DFT results

Be$_2$CaN$_2$ (P-3m1) | DFT-HSE06 | theoretical band gap E$_g$ 3.09 eV
CaCl$_6$Pb$_2$ (P-62m) | DFT-HSE06 | theoretical band gap E$_g$ 3.86 eV
CdGaPS (R3m) | DFT-HSE06 | theoretical band gap E$_g$ 2.13 eV
Al$_2$GaLa$_2$Sn (Imm2) | DFT-r2SCAN | theoretical band gap E$_g$ 0.00 eV
BeGeHgSe$_4$ (I-4) | DFT-HSE06 | theoretical band gap E$_g$ 1.76 eV
BrH$_2$ISr$_2$ (P4mm) | G0W0 with spin-orbit coupling | theoretical band gap E$_g$ 5.58 eV
KMgP (P4/nmm) | DFT-HSE06 | theoretical band gap E$_g$ 2.58 eV
Cs$_3$Ga$_4$In$_5$ (I-4m2) | DFT-HSE06 | theoretical band gap E$_g$ 0.47 eV